Calculated properties

HSE06+D3(BJ) predicts that a (111) thin film of argentous oxide (ca. 11 Å thick, outermost oxygen exchanged for sulfur) has a calculated smallest direct gap of 1.755 eV.